Computed values

Crystal, Space group, Case, expt., Theory, Result
t-ZrO2, -, +3% shear deformation between [100] and [001], "ZrO2 (tetragonal, P42/nmc): refractive index 2.05 (film, visible region, approximate); unstrained ZrO2 (tetragonal, P42/nmc): electronic permittivity 4.9 (average over directions)", PBEsol, lowest optical phonon at the zone centre (negative if imaginary) 118.0 cm⁻¹; mean electronic relative permittivity 5.580; long-wavelength refractive index (mean over directions) 2.362
Cu3Au-type TaIr3, -, pressurized to 6 GPa, -, PBEsol, lowest optical phonon at the zone centre (negative if imaginary) 137.0 cm⁻¹
MgInAlO4, No. 160, -, -, r2SCAN, lowest optical phonon at the zone centre (negative if imaginary) 124.9 cm⁻¹; mean lattice thermal conductivity at 300 K 26.50 W/(m K); lattice thermal conductivity across the c axis at 300 K 30.23 W/(m K); lattice thermal conductivity along the c axis at 300 K 19.05 W/(m K); mean lattice thermal conductivity at 300 K with a single isotope of each element 26.68 W/(m K)
Lu2O3, No. 60, -, "Lu2O3 (Ia-3): electronic permittivity 4, refractive index 1.9349 (at 589 nm)", r2SCAN, lowest optical phonon at the zone centre (negative if imaginary) 74.79 cm⁻¹; mean electronic relative permittivity 4.113; long-wavelength refractive index (mean over directions) 2.028
CsNaS, No. 194, -, -, PBEsol, lowest optical phonon at the zone centre (negative if imaginary) 43.16 cm⁻¹; mean electronic relative permittivity 3.888; mean lattice thermal conductivity at 300 K 1.037 W/(m K); lattice thermal conductivity across the c axis at 300 K 1.208 W/(m K); lattice thermal conductivity along the c axis at 300 K 0.695 W/(m K); mean lattice thermal conductivity at 300 K with a single isotope of each element 1.038 W/(m K)
Y2ZrN3, P-3m1, at 12 GPa, -, PET-OMAD-S (machine-learned potential), lowest optical phonon at the zone centre (negative if imaginary) 156.8 cm⁻¹
CuAuGa2S4, No. 82, -, -, PET-MAD-S 1.6 (machine-learned potential), lowest optical phonon at the zone centre (negative if imaginary) -29.19 cm⁻¹
InGa6P7, R3m, -2% biaxial strain in the (0001) plane, -, r2SCAN, lowest optical phonon at the zone centre (negative if imaginary) 41.48 cm⁻¹
In2AlGaSe4, I-42m, on the lattice of In2AlGaTe4, -, PET-MAD-S 1.6 (machine-learned potential), lowest optical phonon at the zone centre (negative if imaginary) -45.16 cm⁻¹
HfTaO4, No. 109, keeping the HfVO4 lattice, -, PET-OMat-S (machine-learned potential), lowest optical phonon at the zone centre (negative if imaginary) 27.04 cm⁻¹
C2BrNO, No. 2, -, -, r²SCAN+D3(BJ), lowest optical phonon at the zone centre (negative if imaginary) 37.10 cm⁻¹
Rb2PdSe2, No. 71, keeping the Cs2PdSe2 lattice, -, r2SCAN, lowest optical phonon at the zone centre (negative if imaginary) 41.60 cm⁻¹; mean electronic relative permittivity 5.530; long-wavelength refractive index (mean over directions) 2.352
CuIn2PSe2, No. 119, pressurized to 8 GPa, -, WC, lowest optical phonon at the zone centre (negative if imaginary) 10.75 cm⁻¹
Ca2La4CoNi3, No. 8, +1% equibiaxial strain in (001), -, PBEsol, lowest optical phonon at the zone centre (negative if imaginary) 52.75 cm⁻¹
HfZrRuZn, No. 139, keeping the HfNbRuZn lattice, -, PBEsol, lowest optical phonon at the zone centre (negative if imaginary) 98.54 cm⁻¹
KRbI2O6, Pm, -, -, HSE06, lowest optical phonon at the zone centre (negative if imaginary) -48.29 cm⁻¹
ZnCd4S2Se3, No. 160, +2% equibiaxial strain in (0001), -, PBEsol, lowest optical phonon at the zone centre (negative if imaginary) 26.16 cm⁻¹
Ti2Cr2C3, No. 12, -, -, HSE06, lowest optical phonon at the zone centre (negative if imaginary) 192.1 cm⁻¹
Mg3Ir2PdIn3, P-62m, -, -, PBEsol, lowest optical phonon at the zone centre (negative if imaginary) 72.26 cm⁻¹
NaMgTeI, No. 156, -, -, PET-OMAD-S (machine-learned potential), lowest optical phonon at the zone centre (negative if imaginary) 39.44 cm⁻¹; mean lattice thermal conductivity at 300 K 0.946 W/(m K); lattice thermal conductivity across the c axis at 300 K 1.017 W/(m K); lattice thermal conductivity along the c axis at 300 K 0.805 W/(m K); mean lattice thermal conductivity at 300 K with a single isotope of each element 0.955 W/(m K)
Sc2In2AlN5, R3m, -, -, PBEsol0, lowest optical phonon at the zone centre (negative if imaginary) 89.19 cm⁻¹
HgP2, No. 33, +1.5% [001] uniaxial strain, -, r2SCAN, lowest optical phonon at the zone centre (negative if imaginary) 41.31 cm⁻¹; mean electronic relative permittivity 11.66; long-wavelength refractive index (mean over directions) 3.414
CdIn2SiN4, No. 121, -, -, PBEsol, lowest optical phonon at the zone centre (negative if imaginary) 117.1 cm⁻¹
BaCa3Se4, P4/mmm, -, -, PET-MAD-S 1.6 (machine-learned potential), lowest optical phonon at the zone centre (negative if imaginary) 50.01 cm⁻¹